Calculated properties

| formula | functional | remark | common logarithm of the unimolecular rate coefficient in the high-pressure limit (s⁻¹), 400 °C |
|---|---|---|---|
| the gas-phase reaction GaMe2(StBu) → GaMe2(SH) + Me2C=CH2 | transition-state theory on PBE0-D3(BJ) | not checked against measurements | -2.6 |